{"compound": "cubic Cs₂NaHgF₆", "space_group": "#225", "system": "at 4 GPa", "method": "r²SCAN", "cell parameter a [Å]": 8.736, "crystal density [g/cm3]": 6.012, "average nearest-neighbour interatomic distance [Å]": 2.353, "mean bond length between the Hg site and its 6 nearest neighbours [Å]": 2.164}